Calculated properties

r2SCAN meta-GGA predicts that the (010) surface of MgMo3S4 in P-1 (ending in S over S and Mg) has a surface energy γ of 0.37 J/m2. r2SCAN+rVV10 gives the (11-1) surface of C4H6DyFO6 in C2/m (ending in half a plane of H4O2 over H) a surface energy γ of 0.41 J/m2.